Simulation summary

Q: What does transition-state theory on RPBE//r2SCAN+rVV10 give for the etch step XeF2(g) → F (on 1 Zn) + XeF (on 1 S) (XeF2 breaking its Xe-F bond) on bare ZnS(110) (zinc-blende phase) (1.22 nm² surface cell) (remark: not checked against measurements)?
A: The log10 of the rate of crossing the barrier in s⁻¹ (from the gas at 1 Torr, per free site, 25 °C) is -6.9, the log10 of the rate of crossing the barrier in s⁻¹ (from the gas at 1 Torr, per free site, 250 °C) is -3.0 and the log10 of the rate of crossing the barrier in s⁻¹ (from the gas at 1 Torr, per free site, 600 °C) is -0.8.

Task: estimate the r2SCAN with half a core hole result for an O atom (neighbours Ga at 1.91 Å (which has 5 O), Zn at 1.97 Å (4 O), Ga at 1.98 Å (4 O), In at 2.23 Å (6 O); 2.34 Å from the defect) at an O vacancy (charge 0; the missing O was bonded to 1 In, 2 Ga and 1 Zn; nearest metals In at 1.6 Å, Ga at 1.6 Å, Ga at 2.7 Å, Zn at 3.1 Å and Ga at 3.2 Å) in a-InGaZnO (In:Ga:Zn = 3:2:1) (remark: such values missed their lab check; a learned potential made the glass; the structure isn't a minimum in HSE06).
Answer: shift of the onset of the O K-edge absorption (relative to the same atom without the defect) -0.48 eV and shift of the centroid of the O K-edge absorption (relative to the same atom without the defect) -0.17 eV

Task: estimate the DFT-HSE06 result for Te on Si's site next to Te on Si's site in diamond cubic Si (Fd-3m) (in its lowest form at each charge) (remark: a charge isn't stable at this strain).
Answer: change in formation energy at +2% biaxial strain in the (001) plane in the most favourable orientation (charge 0) -487 meV

Task: estimate the DD-PBE0 on HSE06 geometries result for the N-Al pair (N(O)–Al(Ge)) in alpha-quartz GeO2 (P3_121) (charge +1, spin 1/2, about C1 symmetry, nucleus: Al with 3 O at 1.68 to 1.89 Å and 1 N at 1.94 Å, part of the defect, 1.94 Å from the atom with the most spin).
Answer: quadrupole coupling eQVzz/h of ²⁷Al -19.1 MHz and net spin on the atom (in its Voronoi cell) -0.002 electrons

Q: What does DFT-r2SCAN give for an O atom (bonded to 1 In, 1 Ga and 1 Zn; 3.09 Å from the defect) at an O vacancy holding two H (charge 0; as two H on metals; the missing O was bonded to 2 In, 1 Ga and 1 Zn; nearest metals In at 2.0 Å, In at 2.2 Å, Ga at 2.3 Å, Zn at 2.8 Å and Ga at 3.3 Å) in a-InGaZnO (In:Ga:Zn = 3:1:2) (remark: not checked against measurements; a learned potential made the glass; includes a lasting rearrangement of the glass; with the core hole its sign may differ)?
A: The initial-state O 1s binding-energy shift (relative to its element's mean in the defect-free film) is 0.12 eV and the initial-state O 1s binding-energy shift (relative to the same atom without the defect) is 0.17 eV.

Q: What does DFT-r2SCAN give for an O atom (bonded to 2 Ga and 1 Zn; 3.08 Å from the defect) at an O vacancy holding one H (charge +1; as H on metal; the missing O was bonded to 2 Ga and 1 Zn; nearest metals Ga at 1.9 Å, Zn at 2.0 Å, Ga at 2.5 Å, Ga at 2.5 Å and Zn at 3.5 Å) in non-crystalline Ga-Zn oxide of metal composition Ga:Zn = 2:1 (remark: not checked against measurements; a learned potential made the glass; includes a lasting rearrangement of the glass; without the cell's charged background, about 0.2 eV higher per unit of positive charge; with the core hole its sign may differ)?
A: The initial-state O 1s binding-energy shift (relative to its element's mean in the defect-free film) is 0.44 eV and the initial-state O 1s binding-energy shift (relative to the same atom without the defect) is 0.18 eV.

Task: estimate the optB88-vdW//rev-vdW-DF2 result for dissociation of adsorbed Al(N(CH3)2)F into adsorbed Al(N(CH3)2) and an adsorbed F atom on Al-terminated D023-ZrAl3(110) (remark: this method puts whole depositions too far uphill).
Answer: reaction energy (each species adsorbed separately) 0.50 eV

Task: estimate the RPBE result for a Hf monomer at a close-packed step on Ni(100) (remark: the adatom is metastable, as it's lower once it enters or rearranges the surface).
Answer: energy at the step's foot relative to the terrace -0.614 eV

Task: estimate the r2SCAN+rVV10 on rev-vdW-DF2 geometries result for an ordered monolayer of the thiol C7H8S (R-SH → RS* + ½ H2, R = benzyl) on clean Cu(100) (remark: this kind of calculation missed its lab check; without the metal adatoms that real thiolates bind).
Answer: packing density with the lowest energy per molecule (out of 3.94, 4.51 and 5.26) 3.94 molecules/nm²

Q: What does transition-state theory on RPBE with r2SCAN+rVV10's prefactor give for a single H atom adsorbed on Ir(100) (remark: the same calculation in r2SCAN+rVV10 missed its lab check on barriers; only a scale, as the barrier is under 3 kT)?
A: The rate per path of hopping in the easiest direction (250 °C) is 2e+12 s⁻¹ and the rate per path of hopping in the easiest direction (400 °C) is 3.4e+12 s⁻¹.

Task: estimate the DFT-r2SCAN result for Ru substituting for Ti at the coincidence interface of C54 TiSi2(001) with Ta-terminated WC-type TaN(0001) (substituting on the most compressed Ti site, one solute atom per 1.38 nm², matched at 7:19 surface cells, rotated by 4.2°, TaN strained by -1.2% and -1.8%, with a the shortest axis and c the longest) (remark: not checked against measurements; an idealized interface, with no sites tried inside the TaN; the host has moments that may be an artifact).
Answer: segregation energy from a substitutional site in bulk TiSi2 (negative if bound) -0.20 eV

Q: What does r2SCAN+rVV10 give for the reaction 1/2 O2(g) → O(surface) on O/CoSi2(111) (Si-Co-Si trilayer termination) at 3.6 O nm⁻², from the clean surface (1.10 nm² surface cell) (remark: not checked against measurements; a rebuilt layer, which a real surface needn't reach)?
A: The mean reaction energy (from zero up to this coverage) is -3.69 eV and the mean reaction energy (from 0.9 per nm² up to this coverage) is -4.01 eV.

Task: estimate the rev-vdW-DF2 result for SiHCl3 adsorbed on a silicon-terminated Mo3Si(110) slab precovered with 17.7 molybdenum atoms per nm² (surface cell area 1.35 nm²) (remark: an adsorbed state may be short-lived; it may split as it lands).
Answer: shortest bond from adsorbate Cl to surface Mo 2.55 Å, longest Cl-Si bond length within the adsorbate 2.12 Å and Si-H bond length within the adsorbate 1.49 Å

Task: estimate the HSE06 (partly with r2SCAN force constants) + T-matrix and Boltzmann transport result for Na on Ga's site in β-Ga2O3 (C2/m) (octahedral Ga site, neutral, 1e20 defects/cm³) (remark: the same calculation in r2SCAN missed its lab check; the longest shear waves are probably too slow; rough, as an atom is too loosely held to be harmonic).
Answer: mean phonon-defect scattering rate from the mass change alone (1 THz) 0.034 ns⁻¹

Task: estimate the B3LYP-D4/C-PCM result for TS2 (ScCl2(H2O)-NHSc(OH)2(H2O) + HF, Sc–N cleavage, ScN cluster model, aq.) (3 further explicit waters, etchant at 1 mol/L, a path on which the metal first binds the new group; at this point: Sc-N breaks and 2 H transfers).
Answer: Sc-N distance (bond to the leaving group) 2.440 Å and magnitude of the imaginary frequency 1273 cm-1

Task: estimate the harmonic transition-state theory on optB88-vdW//rev-vdW-DF2 result for the reaction CH3C(C)NCCH2* → CH3CC* + CH2CN* on Al/Cu-terminated η2-CuAl(001) (axes b < c < a) (remark: the same calculation in rev-vdW-DF2 missed its lab check on barriers).
Answer: log10 of the forward rate constant in s⁻¹ (200 °C) 1.1, log10 of the forward rate constant in s⁻¹ (300 °C) 3.5, log10 of the forward rate constant in s⁻¹ (400 °C) 5.1 and log10 of the backward rate constant in s⁻¹ (300 °C, per site at unit coverages) 0.5